First-principles data

crystal, symmetry, theory, remark, ΔH_mix relative to WO3 (P4/nmm) and WS3 (P4/nmm) [meV atom⁻¹]
W2S3O3, C2/m, LDA, doubtful: it includes the strain energy of another functional's geometry, 25.39